V6CrOs4Ru [Imm2, no. 44] by r2SCAN+rVV10 → mean density of states in a window of roughly ±0.4 eV centred on E_F 1.007 states/eV per atom, mixing energy relative to V6CrRu5 and V6CrOs5 in the Immm structure -6.004 meV per atom
ScHfZn2 [P4/mmm, no. 123], V_{Sc}^0, supercell size: 32 atoms by PBEsol → mean density of states in a window of roughly ±0.4 eV centred on E_F 0.809 states/eV per atom
TiTaNbRu3 [P4mm] by HSE06 → mean density of states in a window of roughly ±0.4 eV centred on E_F 0.535 states/eV per atom
Ba3Bi4O12 [Im-3, no. 204], Bi_{i}^0, supercell size: 38 atoms by HSE03 → mean density of states in a window of roughly ±0.4 eV centred on E_F 0.069 states/eV per atom
Zn3Al2Sn3N8 [Pm] by r2SCAN → mean density of states in a window of roughly ±0.4 eV centred on E_F 0.102 states/eV per atom
Sn4GeSi9 [Cm, no. 8], V_{Sn}^0 (site 2 of 4), supercell size: 42 atoms by HSE12s → mean density of states in a window of roughly ±0.4 eV centred on E_F 0.144 states/eV per atom
Ti3TaMo8 [Immm, no. 71], Cr_{Mo} (next to 9 Mo, 2 Ta and 3 Ti), site fraction 1/24 by HSE06 → mean density of states in a window of roughly ±0.4 eV centred on E_F 0.580 states/eV per atom
NbSnS2Se2 [P-3m1, no. 164], Bi_{Sn}, site fraction 1/4 by SCAN+rVV10 → mean density of states in a window of roughly ±0.4 eV centred on E_F 0.370 states/eV per atom
GdPdCd [P-62m, no. 189] by HSE06 → mean density of states in a window of roughly ±0.4 eV centred on E_F 0.538 states/eV per atom, spin polarization near E_F 13.58 %, largest single-site spin moment (m_max) 7.252 Bohr magnetons
Rh2InP [Pmmn, no. 59], Rh_{In}^0, supercell size: 32 atoms by optPBE-vdW → mean density of states in a window of roughly ±0.4 eV centred on E_F 0.443 states/eV per atom
Y3Rh4In7 [P-1] by r2SCAN → mean density of states in a window of roughly ±0.4 eV centred on E_F 0.527 states/eV per atom
LaCu2Sb2 [Cmme], As substituting for Sb (5-fold site), 1 in 12 by r2SCAN → mean density of states in a window of roughly ±0.4 eV centred on E_F 0.274 states/eV per atom
LaCoC2 [Amm2, no. 38], Ni_{Co}, site fraction 1/8 by HSE06 → mean density of states in a window of roughly ±0.4 eV centred on E_F 0.143 states/eV per atom
NbSn2S6, 2D slab by r2SCAN-L → mean density of states in a window of roughly ±0.4 eV centred on E_F 0.242 states/eV per atom
Fe11Si5 [Pm-3m, no. 221], Li_{Si} (site 2 of 3), site fraction 1/10 by PBEsol → mean density of states in a window of roughly ±0.4 eV centred on E_F 0.827 states/eV per atom, spin polarization near E_F 38.51 %, cell spin magnetic moment 21.41 Bohr magnetons, largest single-site spin moment (m_max) 2.455 Bohr magnetons
NbIr3 [Pm-3m, no. 221], Pb_{Ir}, site fraction 1/24 by HSE06 → mean density of states in a window of roughly ±0.4 eV centred on E_F 0.277 states/eV per atom
HgSbP [P3m1, no. 156], S_{Sb}, site fraction 1/9 by MS0 → mean density of states in a window of roughly ±0.4 eV centred on E_F 0.318 states/eV per atom
V2WMoSi8 [P2/m], Sn substituting for Si (next to 1 Mo, 5 Si, 2 V and 2 W), 1 in 16 by HSE06 → mean density of states in a window of roughly ±0.4 eV centred on E_F 0.274 states/eV per atom
Hf2Ir [I4/mcm, no. 140] by PBEsol → mean density of states in a window of roughly ±0.4 eV centred on E_F 0.961 states/eV per atom
TiMnRuSi [F-43m, no. 216], C_{i}^0, supercell size: 32 atoms by HISS → mean density of states in a window of roughly ±0.4 eV centred on E_F 0.040 states/eV per atom, spin polarization near E_F 77.07 %, cell spin magnetic moment 6 Bohr magnetons, largest single-site spin moment (m_max) 2.834 Bohr magnetons
Ni3AgIn2 [P-6m2, no. 187], Zn_{In} (6-fold site), site fraction 1/12 by r2SCAN → mean density of states in a window of roughly ±0.4 eV centred on E_F 0.745 states/eV per atom
In3Ga3N4As2 [Cm], neutral In vacancy (next to 3 N), 36-atom cell by HSE06 → mean density of states in a window of roughly ±0.4 eV centred on E_F 0.057 states/eV per atom
Ba2ZnAl7 [P-4m2] by BLYP → mean density of states in a window of roughly ±0.4 eV centred on E_F 0.306 states/eV per atom
anti-CdI2-type Ti2O, Au_{Ti}, 12.5% Au-doped by r2SCAN → mean density of states in a window of roughly ±0.4 eV centred on E_F 0.586 states/eV per atom